tetragonal HfNiPd (I4mm, #107)
functional: r2SCAN
ħω_p (intraband, unscreened): 4.72 eV
minimum principal-axis bare plasma energy ħω_p,min: 3.57 eV
lowest plasmon energy: 11.55 eV
absorptance averaged over the solar spectrum in the opaque limit: 50 %
light transmittance τ_v of a 10 nm layer: 39 %
width of the hyperbolic region: 0.00 eV

monoclinic Rb2Mg2TeO6 (C2/m, #12)
functional: HSE06
theoretical bandgap energy: 4.81 eV

tetragonal RbBa2Cr2Cl11 (I4/mmm, #139)
functional: r²SCAN+U+rVV10
heat of formation: -2.10 eV atom⁻¹

monoclinic ZrAgAu6 (C2/m, #12)
functional: r2SCAN
electric field gradient V_zz at Zr: 2.78 ×10²¹ V/m²
Zr-site field-gradient asymmetry parameter: 0.94
abs(C_Q) for Zr: 11.8 MHz
position of the highest-frequency peak in the zirconium NQR spectrum: 3.15 MHz
electric field gradient V_zz at Ag: -0.97 ×10²¹ V/m²
Ag-site field-gradient asymmetry parameter: 0.38

LiTl2AsBr6 (R-3)
functional: r²SCAN with spin–orbit coupling
spin splitting of the valence band: 0.00 meV
VB spin-splitting coefficient α: 0.00 eV Å
CB spin splitting: 0.00 meV
SOC-induced spin-splitting parameter α (conduction band): 0.00 eV Å

rhombohedral K6HgF8 (R-3, #148)
functional: r2SCAN
theoretical SOC-corrected minimum direct gap: 3.95 eV

orthorhombic CaP4O11 (Cmce, #64)
functional: r2SCAN
mean net atomic charge of Ca from Bader analysis: 1.71 e
mean net atomic charge of P from Bader analysis: 3.87 e
mean net atomic charge of O from Bader analysis: -1.56 e

tetragonal diiron arsenide (P4/nmm, #129)
functional: r2SCAN
density of states at the Fermi level: 0.43 per eV per atom

monoclinic EuAlTaO5 (C2/c, #15)
functional: r2SCAN
first-neighbor distance r(Al–O): 1.76 angstrom
first-neighbor distance r(Ta–O): 1.95 angstrom
first-neighbor distance r(Eu–O): 2.42 angstrom

tetragonal Sr2NiN2 (I4/mmm, #139)
functional: r2SCAN
electron density-of-states effective mass: 8.7 m₀
effective density of states for electrons at T = 300 K: 6.4e+20 cm⁻³
energy separation to the next conduction band of the same spin: 0.16 eV
effective mass of a hole (m*_h): 5.8 m₀
hole DOS mass m_dh: 7.7 m₀
effective valence band density of states (300 K): 5.3e+20 cm⁻³

tetragonal CaPd2AsP (I4mm, #107)
functional: r2SCAN
4d orbital population per Pd atom (occupied states): 9.3
normalized first moment of the occupied Pd 4d projected density of states about E_F: -3.51 eV
4s orbital population per As atom (occupied states): 1.7
normalized first moment of the occupied As 4s projected density of states about E_F: -11.76 eV
4p orbital population per As atom (occupied states): 3.9
normalized first moment of the occupied As 4p projected density of states about E_F: -4.12 eV

trigonal NiAuSb2 (P-3m1, #164)
functional: r2SCAN
L*: 84
CIELAB a*: 1
colour coordinate b*: 4
CIE 1976 a,b chroma: 4

monoclinic RbCoNbS3 (P2_1/m, #11)
functional: r2SCAN
normalized first moment of the occupied S 3p projected density of states about E_F: -4.04 eV

monoclinic RbNb2PS10 (Pc, #7)
functional: r2SCAN
4p orbital population per Rb atom (occupied states): 6.0
occupied Rb 4p band center relative to the valence band maximum: -11.10 eV
4d orbital population per Nb atom (occupied states): 4.0
3p orbital population per P atom (occupied states): 2.8
3p orbital population per S atom (occupied states): 4.4
occupied S 3p band center relative to the valence band maximum: -3.55 eV

orthorhombic PdAg2Au4 (Cmmm, #65)
functional: HSE06
theoretical bandgap energy: 0.00 eV

orthorhombic MoCrNiIr (Pmmm, #47)
functional: r2SCAN
heat of formation: -0.09 eV atom⁻¹